DFT results

| Compound | Space group | Case | Theory | Remark | Result |
|---|---|---|---|---|---|
| Al4CoTa2 | Cm, No. 8 | - | r2SCAN | - | energy of formation -0.2 eV per atom |
| CoHfIrSc | F-43m, No. 216 | - | MS-PBEl | - | computed band gap 0.0 eV |
| Al4CoIrNi2 | Cm, No. 8 | - | PBEsol | - | energy of formation -0.7 eV per atom |
| Ge2Nb2TaV | Immm, No. 71 | at the lattice parameters of Hf2TaVGe2 | r2SCAN | - | density of states within about 0.2 eV of the Fermi level 0.613 states/eV per atom |
| Pt5Se6Te4 | P-3m1, No. 164 | uniaxially strained by -0.75% along [1-100] | HSE06+D3(BJ) | - | density of states within about 0.4 eV of the Fermi level 0.269 states/eV per atom |
| FeIr3Nb2 | Cmmm, No. 65 | - | TM | doubtful: it includes the strain energy of another functional's geometry | energy of formation -0.5 eV per atom |
| TiCu2Ga5 | I4/mmm | +1% biaxial strain in the (001) plane | r2SCAN | - | strain normal to the (001) plane -1.161 % |
| CGaHfZr | P3m1, No. 156 | - | r²SCAN+rVV10 | - | volume 16 Å³ per atom |
| As2Ba4NPZn2 | Pm, No. 6 | - | evGW0@PBEsol | doubtful: the step to a band edge, which was taken from another method's bands, may not hold here | computed band gap 1.1 eV |
| AgBiInNi3 | P-6m2, No. 187 | - | OFR2 | doubtful: it includes the strain energy of another functional's geometry | energy of formation 0.3 eV per atom |
| Al2Co3Fe | P4/mmm, No. 123 | - | PBEsol+DMFT | - | largest lasting moment of a d shell in the paramagnet 2.516 μB; largest instantaneous moment of a d shell 2.744 μB |
| C4H12F4O2Se2Pb2 | P-1 | at 4.5 GPa | rVV10 | - | volume 10 Å³ per atom |
| Pt3S4Se6Ta2 | P3m1, No. 156 | - | r²SCAN+D3(BJ) | doubtful: it includes the strain energy of another functional's geometry | energy of formation -0.7 eV per atom |
| AgAu2In | Cmc2_1, No. 36 | - | r2SCAN | - | energy of formation -0.1 eV per atom |
| Mo2V3 | R-3m, No. 166 | uniaxially strained by +3% along [11-20] | OFR2 | - | density of states within about 0.2 eV of the Fermi level 0.979 states/eV per atom |
| Pb5Bi2O2 | P4/mmm | on the lattice of Ba5Bi2O2 | MS-B86bl | doubtful | density of states within about 0.2 eV of the Fermi level 0.153 states/eV per atom |
| GeIr4Si | Pmn2_1, No. 31 | - | PET-OMat-S (machine-learned potential) | without LO-TO splitting | top optical phonon 336 cm⁻¹ |
| IrS12Y6 | R-3, No. 148 | - | r2SCAN | - | net moment 0.1 μB per atom |
| AuCdKSe2 | P2/c, No. 13 | - | PBEsol | without LO-TO splitting | top optical phonon 242 cm⁻¹ |
| Ga2InSe2Te | P3m1, No. 156 | - | LDA | doubtful: it includes the strain energy of another functional's geometry | energy of formation -0.4 eV per atom |
| LuCu2O4 | I41/a | - | MACE-MPA-0 (machine-learned potential) | - | volume 11 Å³ per atom |
| iron indium sulfide | I-4, No. 82 | - | PBEsol | - | volume 23 Å³ per atom |
| S5TeVW2 | P3m1, No. 156 | - | LDA | doubtful | energy of formation -0.8 eV per atom |
| BrCoLaNb2O7 | P4/mmm, No. 123 | +1.5% biaxial strain parallel to (001), zero out-of-plane strain | HSE06 | - | largest spin moment on one atom 2.709 μB |